Simulation summary

amorphous InGaZnO4 of low density (4.75 g/cm³), O atom (bonded to 2 In, 1 Ga and 1 Zn; 2.85 Å from the defect) at an O vacancy holding two H (charge +2; as one H on metal and a hydroxyl; the missing O was bonded to 2 In, 1 Ga and 1 Zn; nearest metals Zn at 2.0 Å, Ga at 2.1 Å, In at 2.6 Å, In at 2.7 Å and Ga at 3.3 Å) by r2SCAN (remark: not checked against measurements; a learned potential made the glass; without the cell's charged background, about 0.2 eV higher per unit of positive charge; with the core hole its sign may differ) → O 1s binding energy shift without final-state effects, relative to the O average in the defect-free film 0.20 eV, initial-state contribution to the O 1s binding energy shift, referenced to the same atom with no defect present 0.24 eV